Computed values

[RPBE//rev-vdW-DF2] the reaction cyclo[CH2CH2CH2CH2CH2CH2CHCH]* → cyclo[CH2CH2CH2CHCH2CH2CHCH]* + H* on Ru(0001) (remark: not checked against measurements): ΔE of reaction with adsorbates at infinite separation = 0.66 eV
[DFT-HSE06] N_O defect in a-Ga-Zn-O (Ga/Zn = 1/1), oxygen position formerly bound to gallium (1.91 Å) and zinc (1.98, 2.00, 2.02 Å), electron chemical potential at the CBM, atomic references ½N2 and ½O2 (remark: a learned potential made the glass; not checked against measurements, and a related check on crystals missed; one site in one model): energy of formation for charge state +1 = 5.60 eV, energy of formation for charge state -1 = 3.82 eV
[PBE0-D3(BJ)/SMD//B3LYP-D4] aqueous etch step in which water, assisted by H3PO4, cleaves the Si-Si bond of the Si cluster model Si(SiH3)(OH)2-SiH3, microsolvated by 3 extra waters, 1 mol/L etchant, associative route, not the most favorable path found (remark: this method missed its lab check): Gibbs free energy barrier at 25 °C (largest rise from the reactants or any preceding minimum) = 90.0 kJ/mol
[transition-state theory on r2SCAN+rVV10] OH- and NH-terminated β-Si3N4(0001) (6.0 OH/nm², 6.0 NH/nm²), reaction Ru(tmm)(CO)3 → Ru(tmm)(CO)2* + CO (Ru(tmm)(CO)3 = tricarbonyl(trimethylenemethane)ruthenium) at a full inhibitor layer of bis(dimethylamino)dimethylsilane (bound by SiMe2(NMe2)2 + H* → SiC4H12N* + C2H7N; 2.0 per nm²), 1.50 nm² supercell, gas pressure 10 Pa (remark: not checked against measurements; from a constrained structure, not a true saddle; the final products' energy is unknown; the slab has a lower form; with estimated vibrations): common logarithm of the net per-site reaction rate in s⁻¹ at 150 °C, competition from other reactions ignored = -38.8, common logarithm of the net per-site reaction rate in s⁻¹ at 250 °C, competition from other reactions ignored = -31.4, common logarithm of the net per-site reaction rate in s⁻¹ at 350 °C, competition from other reactions ignored = -26.4
[r2SCAN+rVV10//rev-vdW-DF2] atomic H adsorbate/tetragonal WSi2(112) (Si-terminated) (remark: the same calculation in rev-vdW-DF2 missed its lab check): reaction energy of formation from gaseous H2 = -0.68 eV
[DD-r2SCAN] alpha-alumina (R-3c), Br_O, spin state with total moment 1 μB for defect charge +4 and 2 μB for defect charge +3, metastable form of the defect at charge +3 (remark: it has rearranged away from the named sites; one charge is never the lowest (negative U); the spin is unsure; an unsure charge correction; such values missed their lab check): reorganization energy in charge state +4, from the optimized geometry of charge state +3 = 2.35 eV, HR factor, q = +4, starting at the q = +3 geometry = 44, effective vibrational quantum ħΩ at charge +4 along the generalized coordinate Q between charge states +4 and +3 = 48 meV, reorganization energy in charge state +3, from the optimized geometry of charge state +4 = 2.52 eV, HR factor, q = +3, starting at the q = +4 geometry = 86, effective vibrational quantum ħΩ at charge +3 along the generalized coordinate Q between charge states +4 and +3 = 26 meV
[PBEsol ΔSCF on r2SCAN+rVV10 geometries] clean (-111)-oriented monoclinic ZrO2 surface, Al atom (in AlCl2; bonded to 2 Cl, and to 2 O of the surface) of reacted AlCl3 (split into AlCl2 (on O and Zr) and Cl (on Zr)), θ = 0.75 nm⁻² (remark: not checked against measurements; other products may be lower): aluminum 2p3/2 core-electron binding energy shift (ΔCEBE) from Al bonded to 3 Cl in gaseous AlCl3 = -3.17 eV
[DFT-r2SCAN] Sc-substituted GaN in the zinc blende structure, with a Sc cation site fraction of 25%, 0 GPa, Ga36Sc12N48 quasirandom supercell, single configuration: a-axis lattice parameter = 4.593 Å
[a collision-limit estimate on ωB97M(2)//PBE0-D3(BJ)] gas-phase reaction AgCl(NCMe) → AgCl + MeCN, NCMe: acetonitrile (remark: not checked against measurements): log10 of an upper bound on the high-pressure rate constant in s⁻¹ at 200 °C = 4.2, log10 of an upper bound on the high-pressure rate constant in s⁻¹ at 300 °C = 6.5, log10 of an upper bound on the high-pressure rate constant in s⁻¹ at 400 °C = 8.1
[ωB97M(2)//PBE0-D3(BJ)] gas-phase reaction NbF4(SH) → NbF4 + SH (remark: not checked against measurements): DH_298 (bond dissociation enthalpy) = 273.9 kJ/mol
[ωB97M-V/SMD//B3LYP-D4] aqueous cleavage of the Sn-O bond of Sn(OH)3-OZn(OH)(H2O)2 (a cluster model of an oxide of In, Ga, Zn or Sn, such as IGZO or ITO) by OH⁻, 3 extra explicit H2O, [etchant] = 1 M, hydrolysis pathway (remark: this method missed its lab check; the metal has fewer neighbors than in many solids, so may react far more easily than its film; the metal may hold too few waters; ωB97M-V's barriers on metals are below measured ones; forms with a further bridge, which can be much lower, were left out): Gibbs free energy barrier at 25 °C (largest rise from the reactants or any preceding minimum) = 55.5 kJ/mol, log10 of the per-bond transition state theory rate in s⁻¹ at 25 °C in 1 M etchant = 3.1
[rev-vdW-DF2//r2SCAN+rVV10] hydroxylated anatase TiO2 (001) (4.7 terminal OH nm⁻²) loaded with 4.7 HCl nm⁻², removal of one surface atom as TiCl4(g), 1.28 nm² surface cell (remark: not checked against measurements; an upper bound): removal energy at the easiest site found, with any ligands taken from the surface = 3.73 eV
[rev-vdW-DF2] single-layer BN stacked on polar single-layer In2Te3 with the α-In2Se3 structure, √3×√3 on 1×1 cells, rotated by 30°, the polar layer strained to fit, the polar layer's dipole towards BN, which lies on its fourfold side (remark: not checked against measurements): calculated Eg = 0.61 eV
[RPBE//rev-vdW-DF2] CH3CHOH adsorbed on Rh(111) already carrying 9.9 CO adsorbates per square nanometre, surface cell area 1.01 nm² (remark: the same calculation in rev-vdW-DF2 missed its lab check on clean surfaces; includes a transfer of charge that depends on the cell, and is probably overstated; it binds differently on the clean surface): change in E_ads with respect to the pristine surface (positive = less strongly bound) = -0.29 eV
[DFT-PBEsol] H–Ge(100)(2×1) with one Ge–H bond per dimer atom, band of the symmetric C-H stretch of CH3 bonded to Si (3 modes per cell) at the reacting site after the step Ge-H* + SiMe3(NMe2) → Ge-SiMe3* + HNMe2, cell area 1.3 nm² (remark: not checked against measurements; the product may have lower forms; rough, from few k-points): integrated IR absorption intensity per cell, summed over both in-plane polarisations = 6.1 km/mol
[harmonic transition-state theory on r2SCAN+rVV10//rev-vdW-DF2] Al(N(CH3)2)(CH3O)* decomposition to Al(N(CH3)2)* and CH3O* on aluminum-terminated Al3Ta(110) (remark: the same calculation in rev-vdW-DF2 missed its lab check on barriers): log10 of the forward rate constant in s⁻¹ at 200 °C = 4.8, log10 of the forward rate constant in s⁻¹ at 300 °C = 6.1, log10 of the forward rate constant in s⁻¹ at 400 °C = 7.0, common logarithm of the rate constant of the back reaction in s⁻¹ per site, at 300 °C and unit coverages = 11.5
[r2SCAN+rVV10//rev-vdW-DF2] reaction 3 Ir(acac)(CO)2(g) + 5/3 Si3H8(g) → Ir3Si5(s) + 3 CH3C(O)CHCCH2(g) + 3/2 CO2(g) + 9/2 CO(g) + 20/3 H2(g) + 3/2 H2O(g), acac: acetylacetonate (remark: this method missed its lab check, putting depositions too far uphill): E_elec(products) − E_elec(reactants) = 2.17 eV, Gibbs free energy of reaction at 200 °C and 1 bar partial pressure of each gas = -6.48 eV, Gibbs free energy of reaction at 300 °C and 1 bar partial pressure of each gas = -8.09 eV, Gibbs free energy of reaction at 400 °C and 1 bar partial pressure of each gas = -9.70 eV
[DFT-r2SCAN] In-Ga-Zn oxide (amorphous, 3:1:2 metal atomic ratio), In atom (bonded to 5 O; 3.84 Å from the defect) at interstitial H (charge -1; as H on metal; nearest metals Zn at 1.7 Å, In at 2.0 Å, Ga at 2.9 Å, Zn at 2.9 Å and Zn at 3.2 Å) (remark: not checked against measurements; a learned potential made the glass; usually not the lowest form at this charge; without the cell's charged background, about 0.2 eV higher per unit of positive charge; with the core hole its sign may differ): initial-state In 1s core-level shift (CLS) from the mean In binding energy in the defect-free film = 0.55 eV, In 1s binding energy shift without final-state effects, relative to the same atom in the absence of the defect = 0.16 eV
[DFT-HSE06] W vacancy (V_W) in an unsupported WSi2N4 monolayer (remark: such sites, shapes and spins missed their lab check): N_↑ − N_↓ (q = 0) = 0.0 μB, N_↑ − N_↓ (q = -1) = 1 μB, N_↑ − N_↓ (q = -2) = 2 μB
[r2SCAN-D4/SMD//B3LYP-D4] formation of HBr and SiH3F from HF and SiH3Br in aqueous solution, 1 M undissociated species in pure water, implicit solvent only (remark: checked against only a few measurements; the continuum hydrates HF too weakly): free-energy change ΔG from reactants to products at 25 °C = -28.6 kJ/mol
[B3LYP-D4/C-PCM] fourth transition state in the aqueous cleavage of the Si-N bond of SiF3-NHSiH3 (a cluster model of silicon nitride) by HF with HCl, 3 further explicit waters, etchant at 1 mol/L, its parts already together, associative path; at this point: Si-N breaks and H transfer: Si–N distance to the leaving group = 3.260 Å, magnitude of the imaginary vibrational frequency = 51 cm^-1
[HSE06 on r2SCAN geometries] hexagonal GaN (P63mc) with Ge substituting for 6.25% of the N atoms (2.7×10²¹ cm⁻³), periodic charge-neutral doping, pristine r2SCAN lattice constants, SOC not included (remark: not checked against measurements; the valence band edge is ill-defined): calculated mean energy of the second-lowest minority-spin impurity band in the gap (above the valence band edge) = 1.27 eV, calculated bottom of the second-lowest minority-spin impurity band in the gap (above the valence band edge) = 0.94 eV, calculated top of the second-lowest minority-spin impurity band in the gap (above the valence band edge) = 2.94 eV, filling of the second-lowest minority-spin impurity band in the gap = 89 %, share on Ge of the second-lowest minority-spin impurity band in the gap = 33 %, projected weight on the germanium dopant's neighbours of the second-lowest minority-spin impurity band in the band gap = 28 %
[r2SCAN+rVV10] Mo_4 cluster on the clean W-terminated WC(0001) surface, adsorbed without reacting with the surface (remark: this method missed its lab check): energy of the heaped or upright form less the flat-lying form = 1.72 eV
[DFT-HSE06] LaCu2Sn2 (P4/nmm), structure optimized with r2SCAN: Fermi velocity averaged over the Fermi surface = 8.45 ×10⁵ m/s